First-principles data

* Pt<sub>2</sub>Cu (space group #12), Zn<sub>Cu</sub> (next to 2 Cu and 10 Pt), 25% Zn doping: r2SCAN average DOS within approximately ±0.4 eV of the Fermi level 0.730 states/eV per atom
* Hf2ZrNi4Si4 (space group Immm): PBEsol Θ<sub>D</sub> (elastic) 511.3 K
* Cd<sub>2</sub>MgO<sub>3</sub> (space group #36): MS0 (remark: doubtful: it includes the strain energy of another functional's geometry) heat of formation -1.65 eV/atom
* La<sub>5</sub>AlSe<sub>8</sub> (space group #82): WC calculated largest spacing between adjacent energy levels near the Fermi level 0.346 eV, calculated occupied-unoccupied gap 0.322 eV
* CoNiCu2 (space group P-6m2), (11-20) surface, 7.4 Å film: r2SCAN work function 4.43 eV
* Ca<sub>4</sub>AuAgN<sub>2</sub> (space group #38), (010) face, 7.0 Å thick film: PBEsol electron affinity χ 3.20 eV
* ScNi<sub>2</sub>In (space group #225), Nb<sub>Sc</sub>, 12.5% Nb doping: TM average DOS within approximately ±0.4 eV of the Fermi level 0.691 states/eV per atom
* SrHgO<sub>2</sub> (space group #166), In<sub>Hg</sub>, sublattice concentration 1/7: MACE-MPA-0 (machine-learned potential) ΔE<sub>sub</sub> -0.41 eV